Crystal	System	Method	Remark	Lower bound on log10(r_uptake on W(110) / r_uptake on SiO2) at 150 °C	Upper limit of log10(R_W(110)/R_SiO2) for uptake at 150 °C
clean W(110) compared with amorphous SiO2 with an OH density of 4.1 nm⁻²	initial uptake of bis(cyclopentadienyl)dimethylhafnium after the inhibitor trimethoxy(propyl)silane (100 Pa; a full layer wherever it stays), precursor pressure at the surface 10 Pa	transition-state theory on optB88-vdW//r²SCAN+rVV10 (no better than guessing on published processes)	r2SCAN+rVV10 missed its lab check on sticking probabilities; first steps on ideal surfaces, not a film's selectivity; one patch of a glass that a learned potential made; the limits are for a further step that takes 1 s or no time; the slab has a lower form; this approach missed its lab check on selectivity	-17.2	-14.6